Simulation summary

According to PBE, ZnO [F-43m] (at 3 GPa) has an average electron effective mass of 0.13 m0. Experiment gives ZnO (phase not stated) at ambient pressure an electron mass of 0.275 m_e (6 K, cyclotron resonance).